{"formula": "4H-SiC", "case": "boron on the carbon site neighboring gallium on the silicon site, 4H polytype, charge -1, spin 1/2, on the hexagonal site of Si and the quasi-cubic site of C, about Cs symmetry, nucleus: C with 4 Si at 1.88 to 1.90 Å, 2.99 Å from the atom with the most spin", "xc": "HSE06", "¹³C hyperfine tensor eigenvalue with the smallest absolute value [MHz]": 9.68, "¹³C hyperfine tensor eigenvalue with the second-largest absolute value [MHz]": 9.95, "largest-magnitude principal component of the carbon-13 HFC tensor [MHz]": 20.6, "core polarisation term of the ¹³C isotropic HFCC [MHz]": -3.67}